Computed values

## CdHg3Se2Te2 (space group Cmm2), Bi substituting for Te, 1 in 8
DFT-LDA results
remark: doubtful: it includes the strain energy of another functional's geometry
substitution energy: 1.17 eV

## 4H-SiC (space group P6₃mc), (101̄0) slab, 8.0 Å film, hydrogen-capped
r²SCAN results
excess energy per unit surface area vs. the bulk and free H₂ molecules: -0.012 J m-2